First-principles data

Formula & Space group & Theory & Remark & Excess enthalpy over a mechanical mixture of P$\bar{3}$m1 Tl$_2$SnF$_6$ and P$\bar{3}$m1 Cs$_2$SnF$_6$ [meV per atom] \\
\hline
trigonal CsTlSnF$_6$ & P3m1, trigonal & GGA-PBE & doubtful: the cell and its end members may not have kept one structure & -2.095 \\